Calculated properties

r²SCAN on r²SCAN+rVV10 geometries gives a surface Ru atom (bonded to 9 Ru, and to 2 C of the adsorbate; 0.3 Å above the adsorbate-free surface's top heavy atom) beside reacted W(CO)6 (split into C5O5W (on Ru) and CO (on Ru)) on clean Ru(0001) (coverage = 0.99/nm2) (remark: other products may be lower) an atoms-in-molecules (AIM) charge on Ru in the ground state of 0.19 e and a Ru Bader charge (core-hole state, incl. hole charge) of -0.12 e.

r²SCAN on r²SCAN+rVV10 geometries predicts that a surface Ru atom (bonded to 6 Al and 4 Ru, and to Cl and W of the adsorbate; 0.2 Å above the adsorbate-free surface's top heavy atom; one of 2 alike) beside reacted WOCl4 (split into Cl3OW (on Al and Ru) and Cl (on Al and Ru)) on clean RuAl(110) surface (coverage = 1.00/nm2) (remark: other products may be lower) has an atoms-in-molecules (AIM) charge on Ru in the ground state of -1.43 e and a Ru Bader charge (core-hole state, incl. hole charge) of -1.34 e.